1. CoNiV2Sb4 (cobalt nickel vanadium antimonide) (P-3m1, No. 164): SevenNet-l3i5 (machine-learned potential) minimum optical phonon frequency ω_min at the Γ point (imaginary modes negative) 64.52 cm^-1
2. InTlH6 (indium thallium hydride) (Fm-3m, No. 225): SevenNet-0 (machine-learned potential) minimum optical phonon frequency ω_min at the Γ point (imaginary modes negative) -160.2 cm^-1
3. MoP (molybdenum phosphide) (P63/mmc, No. 194): GGA-PBEsol minimum optical phonon frequency ω_min at the Γ point (imaginary modes negative) 176.3 cm^-1
4. Be2Cd3STe4 (Cm, No. 8): PET-OMAD-S (machine-learned potential) minimum optical phonon frequency ω_min at the Γ point (imaginary modes negative) 30.04 cm^-1